Calculations on ordered Hf0.5Ti0.5Si (No. 11) with DFT-PBE yield a formation enthalpy of -0.77 eV atom⁻¹.
Calculations on ZnCdIn4O8 (F-43m) with WC yield a formation enthalpy of -1.53 eV atom⁻¹.
With SevenNet-l3i5 (machine-learned potential), we obtain for ordered CuGa0.5Al0.5O2 (No. 164) a formation enthalpy of -1.70 eV atom⁻¹.
Calculations on CaSnTa2O7 (No. 74) with DFT-PBEsol yield a formation enthalpy of -2.72 eV atom⁻¹.
Calculations on Hf6O (No. 163) with DFT-r2SCAN yield a formation enthalpy of -0.86 eV atom⁻¹.
Calculations on Ga3Te4 (No. 227) with DFT-r2SCAN yield a formation enthalpy of -0.22 eV atom⁻¹.
With rev-vdW-DF2, we obtain for NbW3S4Se4 (No. 8) a formation enthalpy of -0.83 eV atom⁻¹.
With AM05, we obtain for a free-standing 2D crystal of CoNiBr4 (No. 12) (1 layer) (remark: doubtful: it includes the strain energy of another functional's geometry) a formation enthalpy of -0.33 eV atom⁻¹.
Calculations on In2GaP3 (No. 156) with DFT-PBEsol yield a formation enthalpy of -0.24 eV atom⁻¹.
With PBE+D3(BJ), we obtain for LaYO2I2 (No. 74) a formation enthalpy of -2.96 eV atom⁻¹.
With DFT-PBE, we obtain for ZrHf2Nb2N5 (No. 44) a formation enthalpy of -1.40 eV atom⁻¹.
Calculations on La3PTe2 (I4/mmm) with MACE-MPA-0 (machine-learned potential) yield a formation enthalpy of -1.63 eV atom⁻¹.